DFT results

## HF-modified H:Si(100)-(2×1) (2.5 added HF/nm², originally one H per dimer atom), recoil ejection of SiF3 from the surface, SiF3 group with 1 Si–Si back-bond and its Si at 0.93 Å below the outermost atom, launched as a whole along the outward normal, 1.18 nm² surface cell, T = 0 K
HSE06 on r²SCAN geometries results
remark: the same calculation in r2SCAN missed its lab check on differences between elements' cohesive energies
frozen-geometry removal energy E_rem of neutral SiF3: 2.75 eV

## p(2×2) buckled-dimer model of the bare Si0.5Ge0.5(100) surface, recoil ejection of Ge from the surface, kick along the outward normal to the Ge atom, which has 2 Ge-Ge and 1 Ge-Si bonds to the surface and is outermost, 1.22 nm² cell at 0 K
r²SCAN+rVV10 on r²SCAN geometries results
remark: not checked against measurements
rigid dissociation energy for loss of neutral Ge (no atoms relaxed): 5.62 eV

## amorphous SiO2 with 4.1 Si-CH3 per nm², recoil ejection of O from the surface, kick along the outward normal to the O atom, which has 2 O-Si bonds to the surface and lies 1.86 Å below the highest atom, 1.45 nm² cell at 0 K
r²SCAN+rVV10 on r²SCAN geometries results
remark: not checked against measurements; a learned potential made the glass
rigid dissociation energy for loss of neutral O (no atoms relaxed): 9.15 eV